{"formula": "BaAg2SnS2Se2", "sg": "C2", "xc": "DFT-HSE06", "shortest bond length from Ag to its first coordination sphere [angstrom]": 2.469, "maximum first-shell Ag–neighbour separation r_max [angstrom]": 3.189}
{"formula": "Au2SiSe3", "sg": "Cmc21", "xc": "SCAN+rVV10", "V/N [Å³ per atom]": 25.2}
{"formula": "ordered CuBS1.5Se0.5", "sg": "C2", "xc": "DFT-r2SCAN", "εs": 9.3}
{"formula": "Ga4BAs3Sb2", "sg": "R3m", "xc": "DFT-HSE06", "theoretical band gap [eV]": 0.00}
{"formula": "CrFeCoSi", "sg": "F-43m", "xc": "vdW-DF-cx", "DOS within ~0.2 eV of EF [states/eV per atom]": 0.760, "avg. Fermi velocity vF [10⁵ m/s]": 1.420, "spin polarization around the Fermi energy [%]": 99.06, "largest local spin magnetic moment μ_spin [Bohr magnetons]": 1.615}
{"formula": "NaBaSF", "sg": "P4/nmm", "xc": "DFT-PBEsol", "stiffness matrix element C13 [GPa]": 30.74, "stiffness matrix element C33 [GPa]": 60.64, "stiffness matrix element C44 [GPa]": 24.69, "Voigt-Reuss-Hill Poisson ratio ν_VRH": 0.278, "aggregate compressional wave velocity VP [km/s]": 4.275, "shear sound speed (polycrystalline) [km/s]": 2.370}
{"formula": "TiAuZnGa", "sg": "Pmmm", "xc": "DFT-r2SCAN", "DOS within ~0.2 eV of EF [states/eV per atom]": 0.515, "avg. Fermi velocity vF [10⁵ m/s]": 4.751}
{"formula": "Ag2CdGeTe4", "sg": "I-42m", "xc": "r²SCAN+SOC", "enthalpy of formation [eV/atom]": -0.20}
{"formula": "Pt4NiAu", "sg": "P4/mmm", "xc": "DFT-r2SCAN", "DOS within ~0.2 eV of EF [states/eV per atom]": 0.788, "spin polarization around the Fermi energy [%]": -24.80, "largest local spin magnetic moment μ_spin [Bohr magnetons]": 1.075}
{"formula": "In3Al2P4Bi", "sg": "R3m", "xc": "DFT-PBEsol", "stiffness matrix element C44 [GPa]": 26.77, "Voigt-Reuss-Hill Poisson ratio ν_VRH": 0.298, "aggregate compressional wave velocity VP [km/s]": 4.626, "shear sound speed (polycrystalline) [km/s]": 2.480, "Debye temperature (elastic) [K]": 280.1}
{"formula": "MoPt2Zn", "sg": "P4/mmm", "case": "on the lattice of MoRh2Zn", "xc": "LDA (VWN)", "DOS within ~0.2 eV of EF [states/eV per atom]": 0.630, "avg. Fermi velocity vF [10⁵ m/s]": 4.010}
{"formula": "Mg2PbSiP4", "sg": "I-4", "xc": "DFT-HSE06", "theoretical min. direct gap [eV]": 2.041}
{"formula": "ordered Ga0.5Al0.5N", "sg": "R-3m", "case": "at 3 GPa", "xc": "PET-OMAD-S (machine-learned potential)", "Tr(κL)/3 at 300 K [W m⁻¹ K⁻¹]": 18.89, "κL perpendicular to c at 300 K [W m⁻¹ K⁻¹]": 19.52, "c-axis κ_lat at 300 K [W m⁻¹ K⁻¹]": 17.63, "average lattice thermal conductivity of the isotopically pure crystal at 300 K [W m⁻¹ K⁻¹]": 19.02}
{"formula": "Lu4SnN2S", "sg": "P-6m2", "xc": "PET-MAD-S 1.6 (machine-learned potential)", "lowest q = 0 optical phonon frequency ν_opt (minus sign if imaginary) [1/cm]": 56.89}
{"formula": "ordered LaHf0.5Zr0.5NO2", "sg": "C2", "xc": "r²SCAN+D3(BJ)", "hole conductivity effective mass (directional harmonic mean) [m₀]": 1.239, "highest zone-center phonon frequency of the computed cell [1/cm]": 834.9, "E_mix (ref. LaHfNO2 and LaZrNO2, both I212121) [meV atom⁻¹]": 0.065}
{"formula": "Zn4OS3", "sg": "Pmn21", "xc": "DFT-HSE06", "theoretical band gap [eV]": 2.93}